Calculated properties

With HSE06@PBE, we obtain for a two-dimensional structure of Ga₂Bi₂As₃Br₃ (remark: doubtful) an EA of 4.62 eV.
Calculations on a sheet of W2SSe3 (+3% uniaxial strain in its plane, at right angles to a shortest lattice vector, other dimensions held) with PW91 (remark: doubtful) yield an EA of 3.83 eV.
Calculations on a two-dimensional structure of BiSbTe₃ with DFT-LDA yield an EA of 4.53 eV.
Calculations on a two-dimensional structure of MoO₃ (molybdenum trioxide) (+1.5% in-plane biaxial strain) with HSE06@PBE yield an EA of 6.19 eV.
With HSE06@PBE, we obtain for a sheet of HgZnCl4 (+0.75% uniaxial strain in its plane, at right angles to a shortest lattice vector) an EA of 4.62 eV.
With GGA-PBE, we obtain for a sheet of MoS2 an EA of 4.30 eV.
Calculations on a two-dimensional structure of MoWTe₄ with rev-vdW-DF2 yield an EA of 3.87 eV.
With revPBE, we obtain for a sheet of ZrNCl an EA of 4.51 eV.
With PW91, we obtain for a two-dimensional structure of CdCl₂ (cadmium chloride) an EA of 4.21 eV.
Calculations on a two-dimensional structure of Ga₄Se₃Te₃ (at the lattice parameters of Sb₄Se₃Te₃) with HSE (remark: doubtful: a control may not isolate what it is meant to, or may not be quite as described) yield an EA of 4.76 eV.
With GGA-PBE, we obtain for a sheet of SnSe an EA of 3.42 eV.
With GGA-PBE, we obtain for a sheet of VSSe (-0.5% biaxial strain in its plane) (remark: doubtful) an EA of 5.77 eV.
With DFT-LDA, we obtain for a two-dimensional structure of SnZrS₄ (+0.5% in-plane biaxial strain) an EA of 6.50 eV.
Calculations on a sheet of HfSeTe with HSE (remark: doubtful) yield an EA of 4.65 eV.
With HSE03, we obtain for a sheet of SnGeSb4S8 an EA of 4.93 eV.
With r²SCAN, we obtain for a two-dimensional structure of Ga₂SeS (remark: doubtful) an EA of 3.71 eV.
With HSE, we obtain for a two-dimensional structure of Sn₂TiZrS₈ (+3% in-plane biaxial strain) an EA of 6.17 eV.
Calculations on a two-dimensional structure of MoTe₂ (molybdenum ditelluride) (uniaxially strained by +2.4% along a shortest lattice vector) with GGA-PBE yield an EA of 3.89 eV.
With PBE+D3, we obtain for a sheet of MgAl2S4 an EA of 3.19 eV.
Calculations on a two-dimensional structure of VSeTe (uniaxially strained by +3% along a shortest lattice vector) with GGA-PBEsol yield an EA of 5.17 eV.
With GGA-PBEsol, we obtain for a two-dimensional structure of SnO (tin monoxide) an EA of 2.47 eV.
Calculations on a two-dimensional structure of MoSTe with DFT-LDA (remark: doubtful) yield an EA of 5.37 eV.
Calculations on a two-dimensional structure of In₂TeSe (-1% in-plane biaxial strain) with GGA-PBEsol yield an EA of 3.73 eV.
Calculations on a two-dimensional structure of SnGeS₄ with MS2 yield an EA of 5.53 eV.